Crystal  Symmetry  System  Theory  Remark  Result
MoEuO₄F  P2₁/c  -  r²SCAN  without LO-TO splitting  highest phonon wavenumber at q = 0 (without LO–TO splitting) 976 cm⁻¹
anticotunnite dilithium oxide  -  temp. 300 K  r²SCAN  -  median MFP of heat-carrying phonons 3.5 nm; median v_g of heat-carrying phonons 4.5 km/s; median relaxation time of heat-carrying phonons 0.74 ps